DFT (LDA) predicts that a neutral H interstitial in SnPtS4 (P-3m1) (36-atom cell) has a theoretical largest spacing between adjacent energy levels near the Fermi level of 0.524 eV and a theoretical E_gap (HOMO-LUMO) of 0.000 eV.

MS0 predicts that the (11-20) rhombohedral InHfSe2 surface (R3m, rhombohedral) (5.4-Å-thick slab) (remark: doubtful: it includes the strain energy of another functional's geometry) has a surface energy γ of 0.49 J m⁻².

HSE12s+SOC predicts that the (001) orthorhombic AlPtSc surface (Pnma, orthorhombic) (7.5-Å-thick slab) has a vacuum work function of 3.61 eV.

DFT-r2SCAN gives the (10-10) rhombohedral Pt5W surface (R32, rhombohedral) (4.2-Å-thick slab) a surface energy γ of 2.12 J m⁻².

DFT-HSE06 predicts that the (100) tetragonal InPtMg surface (I4mm, tetragonal) (15.6-Å-thick slab) has an electronic DOS in a window of about ±0.2 eV centered on the Fermi energy of 0.209 states/eV per atom.

HISS gives the (11-20) trigonal Cu2YCaGe2 surface (P-3m1, trigonal) (4.2-Å-thick slab) an electronic DOS in a window of about ±0.2 eV centered on the Fermi energy of 0.326 states/eV per atom.

rMS-RPBEl gives the (11-20) hexagonal NiCaSi2 surface (P63/mmc, hexagonal) (5.8-Å-thick slab) (remark: doubtful) an electronic DOS in a window of about ±0.2 eV centered on the Fermi energy of 0.590 states/eV per atom.

HISS gives a 2D slab of triclinic In2SiS3 (P-1, triclinic) (2L) a theoretical min. direct gap of 2.750 eV and a direction-averaged hole mass mh (harmonic mean) of 1.021 m_e.

DFT-PBEsol gives the (100) orthorhombic zinc metasilicate surface (Pnma, orthorhombic) (9.8-Å-thick slab) a surface energy γ of 1.17 J m⁻².

DFT-PBEsol predicts that the (010) surface of La2PdIn2 (C2/m) (6.0 Å film) has a vacuum work function of 3.19 eV.

DFT-r2SCAN gives a neutral B vacancy (site 1 of 3) in CrB2 (P63/mmc) (48-atom cell) an avg. 1NN radial relaxation around the defect (+ outward, − inward) of -0.089 Å and a largest host-atom relaxation distance of 0.089 Å.

DFT-HSE06 gives the (111) L12 AgPd3 surface (6.8-Å-thick slab) (remark: doubtful: it includes the strain energy of another functional's geometry) a surface energy γ of 1.17 J m⁻².

DFT (LDA) gives the (010) monoclinic SnSrS2 surface (Cm, monoclinic) (8.8-Å-thick slab) a conduction band minimum below the vacuum level of 3.09 eV.

DFT-HSE06 gives CuAu I (remark: doubtful: it relaxed to a cell whose proportions differ from the given one's by over 8%) an electronic DOS in a window of about ±0.4 eV centered on the Fermi energy of 0.214 states/eV per atom.

r2SCAN+D3(BJ) gives the point defect Ge(O) in rock-salt barium monoxide (1-in-27 replacement) a total spin moment ms of the cell of 2 Bohr magnetons and a highest spin magnetic moment among all atomic sites of 1.028 Bohr magnetons.

DFT-PBEsol gives Fe5Ni (P-1) (remark: doubtful: it relaxed to a cell whose proportions differ from the given one's by over 8%) a bulk modulus of 181 GPa.

HSE12s predicts that the point defect Mo(Zr) (7-fold site) in monoclinic CoZr3Si3 (C2/m, monoclinic) (1-in-18 replacement) has an electronic DOS in a window of about ±0.4 eV centered on the Fermi energy of 0.371 states/eV per atom.

HISS predicts that a (010)-oriented film of Ag3Pt (around 8 Å thick, {110} surface in the parent cubic setting, substitutional Cd on the outermost Ag sites) has a vacuum work function of 3.82 eV.

optB88-vdW gives the point defect v(Re)^{×} (4-fold site) in monoclinic Re2Mo2S5Te3 (Pm, monoclinic) (48-atom supercell, referenced to the pure elements) (remark: doubtful: it includes the strain energy of another functional's geometry) an E_form of 1.09 eV.

DFT (LDA) predicts that the point defect Hg(Ag) (site 2 of 3) in hexagonal InAgNi2 (P-6m2, hexagonal) (1-in-9 replacement) has an electronic DOS in a window of about ±0.4 eV centered on the Fermi energy of 0.970 states/eV per atom.

MEAM (force field) gives rhombohedral Ni6W7 (R-3m, rhombohedral) (remark: without LO-TO splitting) a highest-frequency Γ mode without LO–TO splitting of 1263 cm-1.

DFT-r2SCAN predicts that the point defect v(N)^{×} (next to 6 Zr) in trigonal ZrHfCN (P3m1, trigonal) (32-atom supercell) has an electronic DOS in a window of about ±0.4 eV centered on the Fermi energy of 0.259 states/eV per atom.

DFT-PBEsol predicts that orthorhombic Al2GaRu3 (Cmmm, orthorhombic) has an elastic-constant Debye temperature TD of 499.2 K.

DFT-r2SCAN predicts that orthorhombic AlTi3B4 (Pmmm, orthorhombic) has an electronic DOS in a window of about ±0.4 eV centered on the Fermi energy of 0.417 states/eV per atom.